Computed values

DFT-PBEsol run on LiNbS2 (P-6m2), -1% biaxial strain in the (0001) plane finished: lattice strain perpendicular to the (0001) planes = 0.611 %
PBE+D3(BJ) run on In₂SeS (P6₃mc), under an applied pressure of 2 GPa finished: atomic volume = 26.3 Å^3/atom
DFT-PBEsol run on Hf₂SnS₃Se₃, two-dimensional (2D) nanosheet finished: directionally averaged hole effective mass (harmonic mean) = 0.230 mₑ
DFT (LDA) run on Li₂TaSbN₄ (C2/m) finished: calculated density = 7.391 g/cc, mean NN distance = 2.120 Å, a-axis length = 10.19 Å, unit-cell parameter b = 3.071 Å, lattice parameter c = 5.419 Å, interaxial angle β in the conventional cell = 99.21 degrees
DFT-PBE run on Fe₂CoPd₂Ni (Amm2), uniaxially strained by -1.5% along [010] finished: calculated energy gap = 0.00 eV
SevenNet-0 (machine-learned potential) run on CuGaCr₂Se₆ (R3) (remark: doubtful: it relaxed to a cell whose proportions differ from the given one's by over 8%) finished: lowest Γ-point phonon frequency excluding acoustic modes (imaginary reported as negative) = 38.41 1/cm
hybrid DFT (HSE06) run on tetragonal BaTiO₃ (P4mm), +1% biaxial strain parallel to (001), zero out-of-plane strain finished: calculated lowest direct bandgap = 3.531 eV; vs lab value: unstrained BaTiO3 (tetragonal, P4mm): smallest direct gap = 3.13 eV (single crystal, 298 K, from k^2 extrapolation, optical absorption edge)
HSE06@PBE run on Ga7AlP3As5 (Pm), -1% biaxial strain in the (001) plane finished: calculated lowest direct bandgap = 1.883 eV